First-principles data

At the HSE06 on r2SCAN geometries level, a Zn atom (bonded to 4 O; 3.71 Å from the defect) at an O vacancy (charge 0; the missing O was bonded to 1 In, 1 Ga and 1 Zn; nearest metals In at 1.4 Å, Ga at 1.6 Å, Zn at 2.3 Å, Zn at 2.8 Å and Zn at 3.0 Å) in amorphous InGaZnO4 (remark: such values missed their lab check; a learned potential made the glass) shows a C_Q(⁶⁷Zn) of 14.4 MHz.